Calculated properties

1. bare, unpassivated (-111) surface of the monoclinic polymorph of HfO2, C atom (bonded to H, C and 2 Co) of intact adsorbed dicobalt hexacarbonyl tert-butylacetylene, coverage 0.76 per nm²: r2SCAN on r2SCAN+rVV10 geometries (remark: at best metastable, as a reacted form is lower) Bader charge of C (ground state) -0.26 e, Bader charge of C (with the core hole, counting its charge) -1.23 e, adsorbate's gain of Bader electrons with the core hole (which overstates the charge transfer) 0.15
2. amorphous Ga-Zn oxide (Ga:Zn = 1:2), O atom (of those within 4 Å) whose 1s level changes most at an O vacancy (charge +2): HSE06 on r2SCAN geometries (remark: such values missed their lab check; a learned potential made the glass; most sites include a lasting rearrangement of the glass) size of the quadrupole coupling C_Q of ¹⁷O (mean over the 6 sites where it's bonded to 1 Ga and 2 Zn) 5.16 MHz, size of the quadrupole coupling C_Q of ¹⁷O (mean over the 10 sites where it's bonded to 1 Ga and 3 Zn) 3.22 MHz
3. bare MgO(100), reaction Mg* + 2 HCl(g) + NMe3(g) → Mg vacancy holding 2 H + MgCl2(NMe3)(g) at a top Mg atom (originally bonded to 5 O), 1.41 nm² cell: HSE06-D3(BJ)//r2SCAN+rVV10 (remark: not checked against measurements) overall reaction energy per atom removed -0.11 eV
4. tetragonal HfSiO4 (hafnium orthosilicate) (I41/amd, #141), Be_Si: r²SCAN (remark: the spin is unsure) unpaired electrons (charge -1) 1, unpaired electrons (charge -2) 0.0
5. Mo(110) (clean), band of the symmetric stretch of H bonded to B and Mo (mixed with the antisymmetric Mo-B stretch of B bonded to four Mo; antisymmetric stretch of H bonded to B and Mo; the 3rd highest in wavenumber of 3 such; one mode per cell) at the reacting site after the step BH3 → BH2* + H*, 1.1 nm² cell: rev-vdW-DF2 (remark: not checked against measurements; the product may have lower forms) infrared intensity (per cell, field normal to the surface) 0.0 km/mol
6. amorphous In-Ga-Zn-O (In:Ga:Zn = 1:3:6), Zn atom (bonded to 4 O; 3.61 Å from the defect) at an O vacancy with one H 2.4 Å away (charge -1; as H on metal; the missing O was bonded to 2 In, 1 Ga and 1 Zn; the metals nearest to the vacant site are In at 1.7 Å, Ga at 1.9 Å, Zn at 2.3 Å, In at 2.6 Å and Zn at 3.4 Å): LAK on r2SCAN geometries (remark: such values missed their lab check; a learned potential made the glass; it may ionize in a larger cell; metals trap two of the electrons, and in HSE06 such forms are almost never as stable as charge +1) quadrupole coupling C_Q of ⁶⁷Zn -26.7 MHz
7. AlN(0001) otherwise covered with H, reaction B(C2H5)3(g) + NH2* → NH(B(C2H5)2)* + C2H6(g) (exchange with a surface group; the two bonds swap partners) at a surface Al atom, H on three top atoms in four, a neighbouring Al bears H, 1.00 nm² cell: rev-vdW-DF2//r2SCAN+rVV10 (remark: not checked against measurements; the surface rearranged as it relaxed) reaction energy (from the separated reactants to the separated products) -1.33 eV, reaction energy (from the separated reactants to the adsorbed products, before desorption) -1.52 eV, desorption energy of the gaseous product 0.19 eV
8. a single Al adatom on Ti(0001) under 3% of biaxial tension: GGA-PBEsol (remark: not checked against measurements; the program warned about an electronic state) hopping diffusion barrier in the easiest direction 0.076 eV
9. O vacancy near the interface of a Hf0.5Zr0.5O2 and SiO2 bilayer on Si(001), Hf0.5Zr0.5O2 outermost, 0.2 Å into the Si from interface 4, the lower (001) face of Si against SiO2, at a site bonded to 2 Si: HSE (remark: one site in one model; this method missed its lab check) isotropic Si-29 hyperfine coupling of the atom with the most spin (charge state -1) -406.7 MHz
10. amorphous In-Zn mixed oxide with a molar In-to-Zn ratio of 1:1, In atom (bonded to 6 O; 2.84 Å from the defect) at interstitial H (charge -1; as a hydroxyl; nearest metals In at 2.5 Å, In at 2.7 Å, In at 2.8 Å, In at 2.8 Å and In at 3.1 Å): HSE06 on r2SCAN geometries (remark: such values missed their lab check, which had only other elements; a learned potential made the glass; it may ionize in a larger cell; metals trap two of the electrons, and in HSE06 such forms are almost never as stable as charge +1) quadrupole coupling C_Q of ¹¹⁵In 191 MHz
11. gas-phase abstraction Ni(EtCp)2 + F → Ni(cyclo[C(CHCH3)CHCHCHCH])(EtCp) + HF: transition-state theory with Eckart tunneling on PBE0-D3(BJ)//ωB97X-D3(BJ) (remark: not checked against measurements; in ωB97M-V at 300 °C it's limited by collisions, so only an upper bound; overstated, as the saddle lies below the reactants) log10 of the rate constant in cm³ molecule⁻¹ s⁻¹ (100 °C, high-pressure limit) -9.3, log10 of the rate constant in cm³ molecule⁻¹ s⁻¹ (200 °C, high-pressure limit) -9.2, log10 of the rate constant in cm³ molecule⁻¹ s⁻¹ (300 °C, high-pressure limit) -9.2, log10 of the rate constant in cm³ molecule⁻¹ s⁻¹ (400 °C, high-pressure limit) -9.2
12. near-interface V_S–F defect in an a-SiO2/ML MoS2 stack, 1.5 Å into the monolayer MoS2 from interface 1: r2SCAN+rVV10 (remark: one site in one model; includes a wider rearrangement of the stack; not checked against measurements) binding energy (positive if bound) relative to interstitial F 0.3 Å into the amorphous SiO2 (Fermi level at mid-gap of monolayer MoS2) 1.51 eV